{"formula": "orthorhombic YPd4P2", "sg": "Cmmm", "xc": "r2SCAN", "400–700 nm absorption cross section per volume of a sphere in water in the small-particle limit [μm²/μm³]": 20, "700–1350 nm absorption cross section per volume of a sphere in water in the small-particle limit [μm²/μm³]": 5.8}
{"formula": "triclinic PtGe2", "sg": "P-1", "xc": "r2SCAN", "400–700 nm absorption cross section per volume of a sphere in water in the small-particle limit [μm²/μm³]": 11, "700–1350 nm absorption cross section per volume of a sphere in water in the small-particle limit [μm²/μm³]": 4.8}
{"formula": "Sc2GaSb", "sg": "Cmcm", "xc": "r2SCAN", "400–700 nm absorption cross section per volume of a sphere in water in the small-particle limit [μm²/μm³]": 15, "700–1350 nm absorption cross section per volume of a sphere in water in the small-particle limit [μm²/μm³]": 5.5}
{"formula": "orthorhombic NbZn4", "sg": "Imma", "xc": "r2SCAN", "400–700 nm absorption cross section per volume of a sphere in water in the small-particle limit [μm²/μm³]": 15, "700–1350 nm absorption cross section per volume of a sphere in water in the small-particle limit [μm²/μm³]": 5.3}